Task: estimate the r2SCAN result for Pd3S2 (space group C2/c, no. 15).
Answer: volume-specific absorption cross-section σ_abs/V of a small sphere in H₂O (400–700 nm) 24 μm²/μm³ and volume-specific absorption cross-section σ_abs/V of a small sphere in H₂O (700–1350 nm) 6.2 μm²/μm³

Q: What does r2SCAN give for Ho3Co11B4 (space group P6/mmm, no. 191)?
A: The average partial charge on holmium by Bader partitioning is 1.54 e, the average partial charge on cobalt by Bader partitioning is -0.24 e and the average partial charge on boron by Bader partitioning is -0.50 e.

Q: What does r2SCAN give for Ca5As4P4 (space group C2/m, no. 12)?
A: The shear modulus is 37.5 GPa, the Young's modulus (Y) is 90.4 GPa, the Poisson's ratio is 0.21, the ρ is 3.34 g/cm³, the bulk modulus under hydrostatic loading is 51.2 GPa and the universal anisotropy is 0.28.

Q: What does r2SCAN+rVV10 give for BaAu2AlSe4 (space group I222)?
A: The first-neighbor distance r(Al–Se) is 2.39 angstrom, the first-neighbor distance r(Au–Se) is 2.50 angstrom and the first-neighbor distance r(Ba–Se) is 3.31 angstrom.

Q: What does r2SCAN give for Ba2ZrTaS6 (space group R-3m)?
A: The n(Ba 5p) per atom summed over filled states is 6.0, the occupied Ba 5p band center relative to the valence band maximum is -13.78 eV, the n(Zr 4d) per atom summed over filled states is 2.8, the n(Ta 5d) per atom summed over filled states is 3.7, the n(S 3p) per atom summed over filled states is 4.9 and the occupied S 3p band center relative to the valence band maximum is -3.31 eV.

Q: What does r2SCAN+rVV10 give for NiRhTe4 (space group C2/m, no. 12)?
A: The total DOS at the Fermi energy calculated with SOC is 0.35 per eV per atom.

Task: estimate the r2SCAN result for VCo2Zn (space group P4/mmm, no. 123).
Answer: volume 12 Å³/atom

Task: estimate the r2SCAN result for Ca2Ni4SnAs3 (space group P-4m2, no. 115).
Answer: electronic density of states at the Fermi level N(EF) 0.58 per eV per atom

Q: What does r2SCAN give for Sr2RhPt3As4 (space group P-4m2, no. 115)?
A: The principal component of the electric field gradient at the strontium site is 0.16 ×10²¹ V/m², the quadrupole asymmetry parameter for strontium is 0.27, the absolute value of the nuclear quadrupole coupling constant of strontium is 1.20 MHz, the highest pure quadrupole resonance frequency of strontium is 0.198 MHz, the principal component of the electric field gradient at the rhodium site is 1.20 ×10²¹ V/m² and the quadrupole asymmetry parameter for rhodium is 0.00.

Q: What does r2SCAN give for Sc6Ru5Ag (space group Immm, no. 71)?
A: The ε″ (interband, 3 eV) is 14 and the ε″ (interband, 5 eV) is 12.

Task: estimate the r2SCAN result for La8PdIn2 (space group Immm, no. 71).
Answer: absolute value of the nuclear quadrupole coupling constant of indium 68.1 MHz and highest pure quadrupole resonance frequency of indium 11.3 MHz

Q: What does r2SCAN give for Ag4AlF7 (space group C2/m)?
A: The band gap pressure coefficient is -16.6 meV/GPa, the computed bandgap volume deformation potential αV is 0.66 eV and the bulk modulus under hydrostatic loading is 40.0 GPa.

Task: estimate the r2SCAN+rVV10 shifted to the HSE06 gap result for FeTaTe2 (space group Cm, no. 8).
Answer: refractive index at 589 nm at 5° to the c axis 3.17, index of refraction along b at a wavelength of 589 nm 3.78 and n(589 nm) nearly ⊥ bc 4.05

Task: estimate the r2SCAN with spin–orbit coupling result for Ba2ScO3Br (space group P4/nmm).
Answer: r2SCAN-calculated gap including spin-orbit effects 4.01 eV

Task: estimate the r2SCAN result for Sc2Ir5B2P (space group P4/mbm, no. 127).
Answer: ρ × λ (worst axis) 56.8 ×10⁻¹⁶ Ω m²

Q: What does r2SCAN give for Sr2MgIr3Sn4 (space group P-4m2)?
A: The ⟨V_Bader⟩(Sr) is 19.0 Å³, the ⟨V_Bader⟩(Mg) is 6.8 Å³, the ⟨V_Bader⟩(Ir) is 29.2 Å³ and the ⟨V_Bader⟩(Sn) is 24.8 Å³.

Task: estimate the r2SCAN+rVV10 shifted to the HSE06 gap result for C8H12ClN3O (space group P-1, no. 2).
Answer: direct optical absorption onset E_onset at 1 μm⁻¹ 4.73 eV, computed absorption onset relative to the band gap 0.08 eV, direct optical absorption onset E_onset at 10 μm⁻¹ 4.75 eV, optical absorption coefficient for vertical transitions at a wavelength of 589 nm 0.00 per μm and photovoltaic efficiency limit of a 0.5 μm film from direct optical transitions 0.0 %

Q: What does r2SCAN give for Cs2Ca3F8 (space group C2/m, no. 12)?
A: The effective mass of holes in the b direction is 6.8 m₀, the hole band mass in a direction inclined at 9° to [100] is 8.3 m₀ and the hole effective mass at 9 degrees from the direction perpendicular to the ab plane is 18 m₀.

Q: What does r2SCAN give for Cs2CeTe3O12 (space group R-3m, no. 166)?
A: The computed band gap is 2.1 eV.

Q: What does r2SCAN give for KNa2ZnF6 (space group P21/c, no. 14)?
A: The ωp is 0.24 eV, the rms band velocity at the Fermi level is 0.33 ×10⁵ m/s, the resistivity–mean free path product (ρλ) is 302 ×10⁻¹⁶ Ω m², the minimum unscreened plasma frequency is 0.21 eV, the maximum plasma frequency is 0.27 eV and the ρλ product along the best axis is 270 ×10⁻¹⁶ Ω m².

Task: estimate the r2SCAN+U result for TiVMoO6 (space group P42nm, no. 102).
Answer: principal component of the electric field gradient at the titanium site -3.62 ×10²¹ V/m², quadrupole asymmetry parameter for titanium 0.66, absolute value of the nuclear quadrupole coupling constant of titanium 21.6 MHz, highest pure quadrupole resonance frequency of titanium 4.42 MHz, principal component of the electric field gradient at the vanadium site -6.98 ×10²¹ V/m² and quadrupole asymmetry parameter for vanadium 0.31

Q: What does r2SCAN give for NiPtSn (space group P21/m, no. 11)?
A: The ωp is 4.39 eV, the rms band velocity at the Fermi level is 4.54 ×10⁵ m/s, the resistivity–mean free path product (ρλ) is 12.7 ×10⁻¹⁶ Ω m², the minimum unscreened plasma frequency is 4.13 eV, the maximum plasma frequency is 4.75 eV and the ρλ product along the best axis is 11.6 ×10⁻¹⁶ Ω m².

Task: estimate the r2SCAN shifted to the HSE06 gap result for Na3OsO5 (space group P3121, no. 152).
Answer: refractive index in the long-wavelength limit 2.09, ion-clamped dielectric constant 4.35, Δn(λ → ∞) 0.106, optical anisotropy Δn (589 nm) 0.452, direct optical absorption onset E_onset at 1 μm⁻¹ 1.99 eV and computed absorption onset relative to the band gap 0.01 eV

Task: estimate the r2SCAN+U result for AlVSbO6 (space group P42nm, no. 102).
Answer: largest sphere-integrated spin magnetisation 0.82 μB, mean spin-splitting energy over the uppermost 1 eV of the occupied bands 0.019 eV, average spin splitting in the lowest 1 eV of unoccupied states 0.063 eV and relative energy of the lowest-lying non-altermagnetic spin structure (lowest altermagnet taken as zero) 1.3 meV per magnetic atom

Task: estimate the r2SCAN result for Li4Tl3Pb (space group I4/mmm, no. 139).
Answer: volume 21 Å³/atom

Q: What does HSE06 give for CuBSeS (space group I212121, no. 24)?
A: The computed band gap is 2.6 eV.

Q: What does r2SCAN+rVV10 give for K3Dy2YTe6 (space group C2/m, no. 12)?
A: The effective mass of holes in the b direction is 0.37 m₀, the hole effective mass along [100] is 0.38 m₀ and the mh* (⊥ ab plane) is 2.2 m₀.

Q: What does r2SCAN+rVV10 shifted to the HSE06 gap give for C20H14Br2 (space group P21/c, no. 14)?
A: The refractive index in the long-wavelength limit is 2.01, the ion-clamped dielectric constant is 4.05, the refractive index at a wavelength of 589 nm is 2.15, the Δn(λ → ∞) is 0.240, the optical anisotropy Δn (589 nm) is 0.296 and the Abbe number Vd is 8.0.

Q: What does r2SCAN give for Na2UTiSe4 (space group P2/m)?
A: The electron m* at 2° relative to the a axis is 1.2 m₀, the electron effective mass along [010] is 1.3 m₀ and the me* at 2° from the ab-plane normal is 5.6 m₀.

Q: What does r2SCAN give for Hf2Co3Si (space group P63/mmc, no. 194)?
A: The ε″ (interband, 3 eV) is 20 and the ε″ (interband, 5 eV) is 9.7.

Q: What does HSE06 give for CsCaAlF6 (space group Imma, no. 74)?
A: The computed band gap is 9.1 eV.

Q: What does r2SCAN+rVV10 give for BePH (space group C2/m, no. 12)?
A: The hull distance is 67 meV/atom, the energy of cohesion is 3.44 eV per atom and the ρ is 1.79 g/cm³.